Calculated properties

Compound  System  Method  Remark  Free energy of TS1 (Si–O formation with H transfer) relative to the isolated reactants at 25 °C [kJ/mol]  G_rel of the 2nd TS (H transfer, 25 °C, reference: reactants at infinite separation) [kJ/mol]
aqueous cleavage of the Si-N bond of Si(NHSiH3)2F-NHSiH3 (a cluster model of silicon nitride) by H2O2 (keeping its O-O bond)  1 M etchant, 3 more waters treated explicitly, associative channel  LC-ωPBE-D3(BJ)/SMD//B3LYP-D4  this method missed its lab check; in ωB97M-V/SMD it lies below a neighboring minimum, so is no barrier from that side  60.6  61.6